First-principles data

Task: estimate the BEEF-vdW result for Mg₂GeSiAs₄ [I4̄2m].
Answer: formation energy from the elements -0.22 eV/atom

Q: What does SOGGA give for Na2CdSe2 [P3m1]?
A: The formation energy from the elements is -0.79 eV/atom.

Task: estimate the DFT-PBEsol result for In₂Ga₅AlN₈ [P3m1] (remark: doubtful: two programs disagree under PBEsol).
Answer: formation energy from the elements -0.49 eV/atom

Q: What does DFT (r2SCAN) give for MgGeP2 [I-42d]?
A: The formation energy from the elements is -0.40 eV/atom.